formula	symmetry	functional	remark	result	experimental value
KAl2Ga	F-43m	PBEsol	-	ρ 3.166 g/cc; average nearest-neighbor distance ⟨dNN⟩ 3.027 angstrom; unit cell dimension a 6.990 angstrom; mean Al-site bond distance (CN = 8) 3.027 angstrom	-
K3GaTe3	P21/c	PBE	-	ρ 3.367 g/cc; average nearest-neighbor distance ⟨dNN⟩ 3.025 angstrom; unit cell dimension a 8.690 angstrom; unit-cell parameter b 15.05 angstrom; length of lattice vector c 10.62 angstrom; β angle of the conventional unit cell 125.9 degrees	-
B2 TiRu	Pm-3m	r2SCAN	-	ρ 8.549 g/cc; average nearest-neighbor distance ⟨dNN⟩ 2.659 angstrom; unit cell dimension a 3.070 angstrom; mean Ti-site bond distance (CN = 8) 2.659 angstrom	a = 3.067 Å (B2)
PbTiO3	Amm2	PBE	doubtful	ρ 7.719 g/cc	PbTiO3 (P4mm): density 7.9 g/cm³ (single crystal)
SnSi7	R3	PBEsol	-	ρ 3.394 g/cc; average nearest-neighbor distance ⟨dNN⟩ 2.379 angstrom; unit cell dimension a 9.643 angstrom; length of lattice vector c 5.747 angstrom; mean Sn-site bond distance (CN = 4) 2.612 angstrom	-
In5P3As2	R3m	PBE	-	ρ 4.898 g/cc; average nearest-neighbor distance ⟨dNN⟩ 2.605 angstrom; unit cell dimension a 4.278 angstrom; length of lattice vector c 52.41 angstrom; mean In-site bond distance (CN = 4) 2.621 angstrom	-
RuIr3Si8	Cmmm	PBEsol	-	ρ 8.212 g/cc; average nearest-neighbor distance ⟨dNN⟩ 2.445 angstrom; unit cell dimension a 8.013 angstrom; unit-cell parameter b 11.37 angstrom; length of lattice vector c 4.005 angstrom; mean Ir-site bond distance (CN = 8) 2.462 angstrom	-
Hf4S5Se3	Cm	PBEsol	-	ρ 6.690 g/cc; average nearest-neighbor distance ⟨dNN⟩ 2.556 angstrom; unit cell dimension a 12.60 angstrom; unit-cell parameter b 7.295 angstrom; length of lattice vector c 7.331 angstrom; β angle of the conventional unit cell 125.0 degrees	-